At the a learned potential, quasi-harmonic to first order, on a structure that the potential relaxed and DFT didn't level, Ni7Ca4Ge6 (Im-3m) shows a linear thermal expansion coefficient αc at room temperature calculated with a machine learning interatomic potential of 17.3 ×10⁻⁶ K⁻¹.

At the a learned potential, quasi-harmonic to first order, on a structure that the potential relaxed and DFT didn't level, Cu2Ge2SiAs4 (I-4m2) shows a linear thermal expansion coefficient αc at room temperature calculated with a machine learning interatomic potential of 6.2 ×10⁻⁶ K⁻¹.

According to a learned potential, quasi-harmonic to first order, on a structure that the potential relaxed and DFT didn't, Ga3W2Hf3H (P6_3/mcm) has a linear thermal expansion coefficient αc at room temperature calculated with a machine learning interatomic potential of 10.4 ×10⁻⁶ K⁻¹.

At the a learned potential, quasi-harmonic to first order, on a structure that the potential relaxed and DFT didn't level, Nb2TiGe2 (P4/mbm) shows a linear thermal expansion coefficient αc at room temperature calculated with a machine learning interatomic potential of 7.0 ×10⁻⁶ K⁻¹.

According to a learned potential, quasi-harmonic to first order, on a structure that the potential relaxed and DFT didn't, C14 Ir2Mg has a linear thermal expansion coefficient αc at room temperature calculated with a machine learning interatomic potential of 6.8 ×10⁻⁶ K⁻¹.

According to a learned potential, quasi-harmonic to first order, on a structure that the potential relaxed and DFT didn't, Zr5Ir3B (P63/mcm) has a linear thermal expansion coefficient αc at room temperature calculated with a machine learning interatomic potential of 16.2 ×10⁻⁶ K⁻¹.

According to a learned potential, quasi-harmonic to first order, on a structure that the potential relaxed and DFT didn't, Cd2SiO4 (Fddd) has a linear thermal expansion coefficient αc at room temperature calculated with a machine learning interatomic potential of 2.6 ×10⁻⁶ K⁻¹.

At the a learned potential, quasi-harmonic to first order, on a structure that the potential relaxed and DFT didn't level, InPd2Rh2Tb3 (P4/mmm) shows a linear thermal expansion coefficient αc at room temperature calculated with a machine learning interatomic potential of 12.3 ×10⁻⁶ K⁻¹.

According to a learned potential, quasi-harmonic to first order, on a structure that the potential relaxed and DFT didn't, Zr3B4C (R-3m) has a linear thermal expansion coefficient αc at room temperature calculated with a machine learning interatomic potential of 5.7 ×10⁻⁶ K⁻¹.

According to a learned potential, quasi-harmonic to first order, on a structure that the potential relaxed and DFT didn't, Ni3La3Sb4 (I-43d) has a linear thermal expansion coefficient αc at room temperature calculated with a machine learning interatomic potential of 12.7 ×10⁻⁶ K⁻¹.

According to a learned potential, quasi-harmonic to first order, on a structure that the potential relaxed and DFT didn't, zirconium monoarsenide (ZrAs) (P6_3/mmc) has a linear thermal expansion coefficient αc at room temperature calculated with a machine learning interatomic potential of 7.4 ×10⁻⁶ K⁻¹.

According to a learned potential, quasi-harmonic to first order, on a structure that the potential relaxed and DFT didn't, NbCoB2 (Pnma) has a linear thermal expansion coefficient αc at room temperature calculated with a machine learning interatomic potential of 6.2 ×10⁻⁶ K⁻¹.

At the a learned potential, quasi-harmonic to first order, on a structure that the potential relaxed and DFT didn't level, Nb2Ti3BP3 (P6_3/mcm) shows a linear thermal expansion coefficient αc at room temperature calculated with a machine learning interatomic potential of 16.1 ×10⁻⁶ K⁻¹.